DFT results

GeCl4 + HN(CH3)2 → GeCl3N(CH3)2 + HCl (gas-phase protonolysis) | transition-state theory with Eckart tunneling on r2SCAN-D4//ωB97X-D3(BJ) (remark: the same calculation in ωB97M-V missed its lab check on rates) | decadic logarithm of the reaction rate constant in cm³ per molecule per second at 100 °C in the high-pressure limit: -17.4 | decadic logarithm of the reaction rate constant in cm³ per molecule per second at 200 °C in the high-pressure limit: -16.8 | decadic logarithm of the reaction rate constant in cm³ per molecule per second at 300 °C in the high-pressure limit: -16.4 | decadic logarithm of the reaction rate constant in cm³ per molecule per second at 400 °C in the high-pressure limit: -16.2
amorphous Si2N2O with 1.7 NH2, 3.4 OH and 3.4 NH per nm², reaction NH2* + H2O → OH* + NH3 (surface group's replacement), slab area 1.18 nm² per cell | r2SCAN+rVV10 (remark: its edge-sharing tetrahedra may be unusually reactive; one patch of a glass that a learned potential made) | zero-point vibrational energy (ZPVE) correction to the energy of reaction, from separated reactants to separated products: 0.04 eV
Al(C2H5)(acac) adsorbed on Al/Cu-terminated η2-CuAl(001) (axes b < c < a), acac: acetylacetonate | r2SCAN+rVV10//rev-vdW-DF2 (remark: the same calculation in rev-vdW-DF2 missed its lab check) | formation energy ΔEf with respect to solid aluminum and gaseous CH4, H2O and H2: 3.36 eV
amorphous In-Ga-Zn oxide (In:Ga:Zn = 1:2:1), O atom (bonded to 3 In and 1 Ga; 3.99 Å from the defect) at an O vacancy holding two H (charge 0; as two H on metals; the missing O was bonded to 1 In, 1 Ga and 1 Zn; nearest metals Zn at 1.8 Å, Ga at 2.1 Å, In at 2.6 Å, Ga at 3.1 Å and Ga at 3.2 Å) | r²SCAN (remark: not checked against measurements; a learned potential made the glass; with the core hole its sign may differ) | initial-state O 1s core-level shift (CLS) from the mean O binding energy in the defect-free film: 0.02 eV | initial-state O 1s core-level binding energy shift relative to the same atom in the defect-free structure: 0.02 eV
4H-CSi [P6_3mc], gallium–chlorine defect pair (Ga_Si–Cl_C), 4H polytype, charge -2, on the C site with 4 Si at 1.88 to 1.90 Å and the Si site with 4 C at 1.88 to 1.89 Å, atom: Si with 3 C at 1.85 to 1.86 Å and 3 Si at 2.48 to 2.49 Å, 2.6 Å from the defect | r2SCAN ΔSCF (remark: such values missed their lab check; the frozen core may make Si's shifts 10 to 20% too large) | Si 2p core-level shift relative to the same site in the perfect crystal: -1.71 eV | ΔEB(Si 2p) relative to the perfect-crystal Si site average: -1.69 eV | initial-state term of ΔEB(Si 2p) (defective minus perfect crystal, same site): -1.29 eV | core-hole screening component of the silicon 2p XPS chemical shift vs. the same crystallographic site in the defect-free crystal: -0.42 eV
tetragonal Al2Cu [I4/mcm], unsupported (101) film with a thickness of 0.75 nm, made, atomic layers: 12, termination: Al on Cu (both surfaces), as-cut outer layer spacing: 0.34 Å, adsorbate: F (ordered, top surface, 4.3 atoms/nm²), temperature: 300 K, current direction: [1-1-1], projection: atomic spheres | r²SCAN | relative contribution of atomic layer 6 from the top (aluminum) to the ballistic conductance: 6.4 % | relative contribution of atomic layer 7 from the top (aluminum) to the ballistic conductance: 4.7 % | relative contribution of atomic layer 8 from the top (copper) to the ballistic conductance: 14.9 % | relative contribution of atomic layer 9 from the top (aluminum) to the ballistic conductance: 5.2 % | relative contribution of atomic layer 10 from the top (aluminum) to the ballistic conductance: 4.8 % | relative contribution of atomic layer 11 from the top (copper) to the ballistic conductance: 14.3 %
cubic RuTi [Pm-3m], vacancy-mediated silver diffusion, substituting for Ru, as a complex with a vacant Ru site | r²SCAN | QTAIM (Bader) net atomic charge of Ag at the saddle point: -1.06 e | m_Ag at the TS: 0 μB | transition-state relaxation volume: 5.7 Å3 | shortest Ag–Ti separation in the transition-state geometry: 2.69 angstrom | shortest Ag–Ru separation in the transition-state geometry: 3.04 angstrom
adsorbate-free Ir(111), band of the C-H stretch of CH2 bonded to C and Ir (mixed with the antisymmetric C-H stretch of CH3 bonded to C; the higher in wavenumber of 2 such; one mode per cell) at the reacting site after the step ZnEt* → Zn* + Et* (earlier: ZnEt2 dissociates at its bond to Et), supercell cross-section 1.0 nm² | GGA-PBEsol (remark: the product may have lower forms) | mean length of the bonds involved in the stretch: 1.106 angstrom
5-layer stack of InSe in AbbA CaaC BccB CaaC AbbA stacking, anion positions in capital letters, lowest atomic plane first | rev-vdW-DF2 with spin-orbit coupling (remark: not checked against measurements) | atom-averaged electrostatic potential of layer 2 minus that of layer 1 (counting from the bottom): 30.5 mV | atom-averaged electrostatic potential of layer 3 minus that of layer 2 (counting from the bottom): 12.9 mV | atom-averaged electrostatic potential of layer 4 minus that of layer 3 (counting from the bottom): -12.9 mV | atom-averaged electrostatic potential of layer 5 minus that of layer 4 (counting from the bottom): -30.5 mV
hexagonal Pd2Si [P-62m], interstitial osmium (Os_i) diffusion | RPBE on r2SCAN geometries (remark: not checked against measurements) | energy of the true interstitial relative to the lowest-energy configuration, in which it occupies a host site: 0.28 eV
wurtzite AlN, vacancy–germanium defect pair (V_Al–Ge_Al), charge 0, spin 1, about C1 symmetry, nucleus: Al with 4 N at 1.87 to 1.89 Å, 1.87 Å from the atom with the most spin, the lower in isotropic coupling's size of 2 such | DD-PBE0 on HSE06 geometries (remark: the isotropic part lacks core polarization) | ²⁷Al isotropic hyperfine coupling constant: -13.6 MHz | ²⁷Al dipolar hyperfine coupling b (A∥ = a_iso + 2b): 0.64 MHz
aqueous [TeO2(C2H4NO2)(OH)3]²⁻, octahedral, singlet, ligand bound by 1 amine N; ligand, in any protonation state: glycinate | B3LYP-D4/C-PCM with no outer waters | r(O–H) for the most positive H: 0.972 angstrom | vibrational ZPE: 303.6 kJ mol⁻¹ | number of atoms directly bonded to the tellurium atom: 6